compound & symmetry & theory & interband ε2 (0.5 eV) & interband ε2 (0.75 eV) & interband ε2 (1 eV) & interband ε2 (1.25 eV) & interband ε2 (1.5 eV) & interband ε2 (2 eV) \\
\hline
Ca$_{3}$Ga$_{2}$Si$_{2}$ & Immm, orthorhombic & r2SCAN & 6.4 & 5.6 & 13 & 12 & 7.4 & 13 \\